Calculated properties

compound	symmetry	system	method	DOS near E_F (about ±0.4 eV) [states/eV per atom]
skutterudite Ge12Pt4Th	-	Au_{Pt} defect, substitution level 1/8	r2SCAN+SOC	0.408
La2Pt3Al4Sn	P-4m2	Pb substituting for Sn, 1 in 4	r2SCAN-L	0.582